First-principles data

According to r2SCAN+rVV10, rhombohedral F6MnSr [R-3m] has a magnetization M of 0.38 μ_B/atom.
According to LDA, trigonal CrHf2N [P-3m1] has a magnetization M of 0.00 μ_B/atom.
According to BLYP, trigonal Ir2O6Sr [P-31m] (sheared by +1.8% between the [11-20] and [1-100] axes) has a magnetization M of 0.07 μ_B/atom.
According to HSE06, rhombohedral CaF6Re [R-3] ((11-20) in-plane biaxial strain of -2%) has a magnetization M of 0.38 μ_B/atom.
According to PBEsol+SOC, Na2MoOBr5 [I4mm] (remark: not the ground state) has a magnetization M of 0.11 μ_B/atom.
According to PBEsol+SOC, Y2Co2RhSn [C2/m] has a magnetization M of 0.10 μ_B/atom.
At the HSE06 level, monoclinic Ce3Na2RbS6 [C2/m] shows a magnetization M of 0.25 μ_B/atom.
At the AM05+SOC level, FeNiP [P-62m] shows a magnetization M of 0.42 μ_B/atom.
According to LDA, tetragonal CoIrNiTa [I-4m2] (at the lattice parameters of TaIrPtNi) has a magnetization M of 0.21 μ_B/atom.
At the MS-PBEl level, rhombohedral F6FeV [R-3] ((0001) in-plane biaxial strain of +1%) shows a magnetization M of 0.38 μ_B/atom.
At the BEEF-vdW level, TiCu3 [Pm-3m] shows a magnetization M of 0.37 μ_B/atom.
At the PBEsol+SOC level, Li3UO4 [I4/mmm] (+3% uniaxial strain along [100], other dimensions held) shows a magnetization M of 0.10 μ_B/atom.